DFT results

With PBEsol, we obtain for a (1 1 0)-oriented surface of GeNiSi (space group #216) (9.8 Å film) an average nearest-neighbor distance of 2.354 Å, a z_max − z_min of the slab's atomic positions of 8.125 Å and a minimum interatomic distance of 2.269 Å.
With SCAN, we obtain for a nitrogen-for-oxygen substitution (N_O) (next to 2 Si and 1 Ti) in titanium orthosilicate (space group #13) (12.5% N) a net spin magnetization integrated over the cell of 1 μB and a maximum atom-resolved spin moment of 0.590 μB.
Calculations on In₃AlP₃Sb (space group #8) with MACE-MPA-0+D3(BJ) (machine-learned potential) yield a volume per atom of 26.2 Å^3/atom.
Calculations on BeZn2S3 (space group P3m1) with PBEsol yield a computed width of the largest electronic gap close to EF of 2.731 eV and a computed energy gap between occupied and unoccupied states of 2.731 eV.
Calculations on Mn4Sb3As (space group P-6m2) with PBEsol yield a near-Fermi-level density of states (DOS, window half-width ≈ 0.4 eV) of 0.682 states/eV per atom, a spin polarization near the Fermi level of -15.81 % and a maximum atom-resolved spin moment of 3.199 μB.
Calculations on In₃AlGa₂Sb₆ (space group #5) with PBE+D3(BJ) (remark: doubtful: it includes the strain energy of another functional's geometry) yield a ΔE_mix vs. P4̄m2 InGaSb₂ and P4̄m2 InAlSb₂ of 0.995 meV atom⁻¹.
Calculations on ThIrCd (space group #189) with optB88-vdW (remark: doubtful: it includes the strain energy of another functional's geometry) yield a formation energy from the elements of -0.67 eV/atom.
Calculations on the (100) surface of NbNiAl2 (space group I-4m2) (3.8 Å film) with LDA (remark: doubtful: it includes the strain energy of another functional's geometry) yield a surface energy γ of 2.09 J m-2.